Simulation summary

DFT (PBEsol) gives randomly placed Zn atoms on Mo sites in cubic Mo (Im-3m) (12.0 per 100 lattice sites) a typical nearest-neighbour Zn–Zn separation of 2.90 Å, a typical nearest-neighbor distance from Zn to Mo of 2.70 Å and a typical nearest-neighbour Mo–Mo separation of 2.65 Å.